Simulation summary

r2SCAN gives BaYF₅(010) (C2/c, No. 15) (top layer 2 F, then Ba, from the bulk band edges) an ionization energy of 7.3 eV.
HSE06 predicts that the (130) facet of CaAlO(BO₃) (Ccc2, No. 37) (top layer O, then O (out of 3 O), CaAl, AlO, O₂B, 2 O (out of 3 O), O and CaB, from the bulk band edges) has an ionization energy of 8.8 eV.
r2SCAN+U gives the (10-2) surface of Co2V2O5(SeO3)2 (P21/m) (ending in 2 O (out of V2O2) over O, 2 V (out of V2O2), 4 O, Co2O, Se, O, O2Se, O2Se, O, Se, Co2O, 4 O and V2O2, from the bulk band edges) an ionization energy of 7.9 eV.
r2SCAN gives the (010) surface of MgF2 (Pbcn) (ending in 2 F over Mg, from the bulk band edges) an ionization energy of 9.4 eV.